Calculated properties

Within r2SCAN meta-GGA, SnO₂:I (P42/mnm, 3.12% of the O sublattice, [I] = 1.7×10²¹ cm⁻³) (periodic array of neutral dopants, at the undoped r2SCAN lattice, a competing form, site symmetry mm2) (remark: not checked against measurements) is found to have an energy relative to the preferred form with site symmetry m of 0.20 eV, an average distance from I to its nearest neighbors of 2.539 Å, a smallest interatomic separation between I and its nearest neighbors (NN) of 2.498 Å, a maximum I–ligand bond length of 2.560 Å and an I off-center displacement of 0.09 Å.
Within r2SCAN meta-GGA, 4H-SiC (P63mc) with V on 2.78% of the C sites (1.3×10²¹ cm⁻³) (periodic array of neutral dopants, site beside 4 Si (hexagonal), at the undoped r2SCAN lattice, second-lowest competing form, site symmetry 3m) (remark: not checked against measurements) is found to have an energy relative to the preferred form with site symmetry m of 0.44 eV, an average distance from V to its nearest neighbors of 2.295 Å, a smallest interatomic separation between V and its nearest neighbors (NN) of 2.172 Å, a maximum V–ligand bond length of 2.843 Å, a V off-center displacement of 1.20 Å and a total magnetic moment per dopant of 1 μ_B.
Within r2SCAN meta-GGA, P-4m2 Si₃Ge with 3.8×10²⁰ N atoms/cm³ occupying 1.04% of the Si positions (ordered alloy, periodic array of neutral dopants, site beside 4 Si, at the undoped r2SCAN lattice, a competing form, site symmetry -42m) (remark: not checked against measurements) is found to have an energy relative to the preferred form with site symmetry m of 0.29 eV, an average distance from N to its nearest neighbors of 2.046 Å and a N off-center displacement of 0.00 Å.
Within r2SCAN meta-GGA, As-doped InGaZnO₄ (R3m, 11.1% of Ga sites substituted, 1.4×10²¹ cm⁻³) (crystal with Ga and Zn in separate layers, periodic array of neutral dopants, at the undoped r2SCAN lattice, a competing form, site symmetry 1) (remark: not checked against measurements) is found to have an energy relative to the preferred form with site symmetry m of 0.11 eV, an average distance from As to its nearest neighbors of 2.156 Å, a smallest interatomic separation between As and its nearest neighbors (NN) of 1.820 Å, a maximum As–ligand bond length of 3.131 Å and an As off-center displacement of 0.23 Å.